Simulation summary

[r2SCAN with the coupling to phonons] Sc₂AlSi (Amm2): Sommerfeld coefficient γ (r2SCAN, SOC-corrected where applicable) = 6.85 mJ/(mol K²)
[Eliashberg theory (on r2SCAN's linear response, with PBEsol's spin-orbit correction)] Sc₂GeTe (R3̄m): Sommerfeld coefficient γ (r2SCAN, SOC-corrected where applicable) = 1.35 mJ/(mol K²), r2SCAN superconducting critical temperature from the anisotropic Eliashberg equations with any spin–orbit coupling (SOC) correction applied = 0.0 K, total EPC strength = 0.10, isotropic Eliashberg T_c = 0.0 K, product λ⟨ω²⟩ of EPC constant and mean square phonon frequency in r2SCAN, with any SOC correction = 56 meV², α²F-weighted log-average phonon energy from r2SCAN, including any correction for SOC = 19.6 meV
[r2SCAN with the coupling to phonons] Sr2RhGa (R3m): Sommerfeld coefficient γ (r2SCAN, SOC-corrected where applicable) = 7.77 mJ/(mol K²)
[r2SCAN with the coupling to phonons] Pd3Al2 (I4/mmm): Sommerfeld coefficient γ (r2SCAN, SOC-corrected where applicable) = 4.42 mJ/(mol K²)
[r2SCAN with the coupling to phonons] Y₃ZrN₄ (Cmmm): Sommerfeld coefficient γ (r2SCAN, SOC-corrected where applicable) = 3.82 mJ/(mol K²)
[Eliashberg theory (on r2SCAN's linear response, with PBEsol's spin-orbit correction)] SrAuIn (Pnma): Sommerfeld coefficient γ (r2SCAN, SOC-corrected where applicable) = 3.27 mJ/(mol K²), r2SCAN superconducting critical temperature from the anisotropic Eliashberg equations with any spin–orbit coupling (SOC) correction applied = 0.0 K, total EPC strength = 0.31, isotropic Eliashberg T_c = 0.0 K, product λ⟨ω²⟩ of EPC constant and mean square phonon frequency in r2SCAN, with any SOC correction = 29 meV², α²F-weighted log-average phonon energy from r2SCAN, including any correction for SOC = 7.7 meV